formula	space group	theory	magnetic moment per atom [μ_B/atom]
Sc4CoRhCu2	R-3m	r2SCAN	0.05
CsCeCu2Cl8	C2/m	r²SCAN+U	0.00